First-principles data

orthorhombic Cu<sub>5</sub>Ga<sub>2</sub>Zn (space group Pmm2, orthorhombic) by r²SCAN -> compression modulus 138 GPa
AlNbCl<sub>8</sub> (space group Immm) by r2SCAN+rVV10 -> modulus of rigidity (G) 4 GPa, E-modulus 11 GPa
monoclinic BiGaHf<sub>2</sub>O<sub>16</sub>Ti<sub>4</sub>(100) surface (space group P2, monoclinic) by band alignment in G0W0 (on r2SCAN's bands) (remark: a learned potential puts a cut that couldn't be used 0.19 J/m² lower) -> G₀W₀ ionisation potential (IP) 7.38 eV, electron affinity χ of the lowest-energy surface from G_0W_0 4.11 eV
cubic Ag<sub>2</sub>Cl<sub>4</sub>Hg (space group Fd-3m, cubic) by r2SCAN+rVV10 -> formation energy from the elements -0.72 eV/atom
triclinic AgO<sub>4</sub>V (space group P-1, triclinic) by r2SCAN+U -> formation energy from the elements -1.32 eV/atom
tetragonal IrNa<sub>4</sub>O<sub>5</sub> (space group I4, tetragonal) by r²SCAN -> magnetization M 0.00 Bohr magnetons per atom
Sr10V6O25 (space group P-6) by derived from HSE06, and from the study of self-trapping (r2SCAN, with the carrier's self-interaction removed), with any spin-orbit correction -> theoretical bandgap with any SOC correction, minus the depth of the hole polaron level 1.85 eV
LiHf6Zr10O29N (space group P1) by r²SCAN -> magnetization M 0.00 Bohr magnetons per atom